Computed values

[LDA] rhombohedral CdAl4As4Te (R3m): electron effective mass m* = 0.09 m0
[WC] monoclinic PbNb2O6 (C2/m): electron effective mass m* = 0.97 m0